a Ge dangling bond (backed by three Ge) with added F near the interface of nitrided GeO2 on Ge(001) (0.9 Å into the Ge from interface 2) was studied in TASK (remark: one site in one model; a metastable level in HSE06; a lower structure may be missing; the defect moves or rebonds away from this site; the same calculation in HSE06 missed its lab check), where its thermodynamic transition level ε(-1/-2) relative to the Ge valence band maximum equals 0.40 eV.